{"compound": "As4 Ni2 Sr3", "space_group": "C2/m", "method": "r2SCAN", "number of electrons in occupied 3d states per Ni atom": 9.0, "barycentre of the filled part of the Ni 3d band referenced to the Fermi energy [eV]": -1.65, "number of electrons in occupied 4s states per As atom": 1.7, "barycentre of the filled part of the As 4s band referenced to the Fermi energy [eV]": -11.22, "number of electrons in occupied 4p states per As atom": 4.1, "barycentre of the filled part of the As 4p band referenced to the Fermi energy [eV]": -3.31}
{"compound": "Ag1 Al2 Na1 S4", "space_group": "I4̄2m", "method": "r2SCAN", "number of electrons in occupied 4d states per Ag atom": 9.9, "centre of gravity of the occupied Ag 4d states with respect to the top of the valence band [eV]": -2.76, "number of electrons in occupied 3p states per Al atom": 1.6, "number of electrons in occupied 3p states per S atom": 4.9, "centre of gravity of the occupied S 3p states with respect to the top of the valence band [eV]": -2.58}